* α-cristobalite SiO₂(101) at a surface fluorine coverage of 4.9 nm⁻², C atom (bonded to 2 H, N and C; C-N 1.49 Å, C-C 1.52 Å) of intact adsorbed Hf(NEtMe)4, coverage 0.61 per nm²: r2SCAN on r2SCAN+rVV10 geometries Bader charge of C (ground state) 0.27 e, Bader charge of C (with the core hole, counting its charge) -0.77 e, adsorbate's gain of Bader electrons with the core hole (which overstates the charge transfer) 0.10
* c-CH₂CH₂CH₂CH₂CH₂CH₂ on RuAl(110) with mixed Al/Ru termination: detailed balance with unit sticking on r2SCAN+rVV10//rev-vdW-DF2 (remark: the same calculation in rev-vdW-DF2 missed its lab check on binding energies; the slab's lower magnetic state isn't used) log10 of the desorption rate constant in s⁻¹ (200 °C) 6.8, log10 of the desorption rate constant in s⁻¹ (300 °C) 8.3, log10 of the desorption rate constant in s⁻¹ (400 °C) 9.3
* the reactant complex of the gas-phase protolysis AlH(CH3)2 + CH3CH2OH → AlH(CH3CH2O)(CH3) + CH4, singlet: r2SCAN-D4//ωB97X-D3(BJ) (remark: not checked against measurements) enthalpy at 298 K relative to the separated reactants -88.5 kJ/mol
* wurtzite ZnO [P63mc], Ag on Zn's site next to Na on Zn's site, in its lowest form at each charge: HSE06 (remark: not checked against measurements) relaxation volume (charge 0) 12.2 Å³, slope of the formation energy with tensile biaxial strain in the (001) plane (charge 0) -143 meV/%, slope of the formation energy with tensile strain under uniaxial stress along [100] (charge 0, minimum over orientations) -50 meV/%, slope of the formation energy with tensile strain under uniaxial stress along [100] (charge 0, maximum over orientations) -21 meV/%
* first-order saddle point on the gas-phase ligand-exchange pathway from Pt(CH₂CHCH₂)₂ + SiCl(CH₃)₃ to Pt(CH₂CHCH₂)Cl + Si(CH₂CHCH₂)(CH₃)₃, singlet path, step 2 of 2: ωB97X-D3(BJ) Si-C distance (bond that the reaction forms) 2.03 Å, Si-C Mayer bond order (bond that the reaction forms) 0.85
* bixbyite In₂O₃, Nᵢ center, net spin 2 μB at charge +1 and 1 μB at charge 0: HSE06 (remark: the host also self-traps holes; such barriers missed their lab check, and real ones can be far lower) classical capture barrier from the configuration-coordinate curves (hole capture at charge 0) 0.36 eV
* regular Si-O bond near the interface of SiO2 on relaxed Si0.25Ge0.75(001), 2.1 Å into the amorphous SiO2 from interface 1, total charge 0, reaction: among the atoms of Si-O + H2, a step that breaks Si-O and H-H and forms Si-H and O-H: r2SCAN (remark: one path at one site in one model; not checked against measurements) reaction energy (final less initial state) 1.91 eV
* N dangling bond (backed by two Si) with Se in place of the N near the interface of Si₂N₂O on Si(001), 0.4 Å into the amorphous Si2N2O from interface 1: HSE06 (remark: one site in one model; one charge is only metastable; a nearby site is lower; a lower state of another sort isn't counted; this method missed its lab check) transition level above valence band of Si (+2/+1) -0.09 eV, transition level above valence band of Si (+2/0) -0.15 eV
* H₂O* + I* → HI* + OH* on Mo/Si-terminated tetragonal MoSi₂(110): harmonic transition-state theory on RPBE//rev-vdW-DF2 log10 of the forward rate constant in s⁻¹ (200 °C, per site at unit coverages) 1.6, log10 of the forward rate constant in s⁻¹ (300 °C, per site at unit coverages) 3.3, log10 of the forward rate constant in s⁻¹ (400 °C, per site at unit coverages) 4.5, log10 of the backward rate constant in s⁻¹ (300 °C, per site at unit coverages) 11.4
* rutile SnO₂ [P4₂/mnm], Os_Sn center, charge +3, spin 1/2, about D2h symmetry, nucleus: Os with 6 O at 1.85 to 1.89 Å, part of the defect and with the most spin: PBEsol on HSE06 geometries (remark: transition-metal guests' couplings missed their lab check; the orbital term is left out, and may be large; the isotropic part lacks core polarization) axial ¹⁸⁹Os hyperfine coupling b (A∥ = a + 2b) -66.2 MHz
* near-interface Ge vacancy in GeO₂/Ge(001), 7.9 Å into the Ge from interface 1, at a site bonded to 4 Ge: TASK (remark: one site in one model; one charge is only metastable; a nearby site is lower; a lower state of another sort isn't counted; not converged with the cell's size; the same calculation in HSE06 missed its lab check) transition level above valence band of Ge (-3/-4) 0.95 eV
* a-Ga-Zn-O (cation ratio Ga:Zn = 1:5), Zn atom (bonded to 4 O; 2.30 Å from the defect) at interstitial H (charge +1; as a hydroxyl; nearest metals Zn at 2.3 Å, Zn at 2.3 Å, Zn at 2.5 Å, Zn at 2.6 Å and Zn at 2.6 Å): LAK on r2SCAN geometries (remark: such values missed their lab check; a learned potential made the glass) quadrupole coupling C_Q of ⁶⁷Zn 28.2 MHz